- TaNb2O3 [P4/mmm]: r²SCAN computed band-gap energy 0.00 eV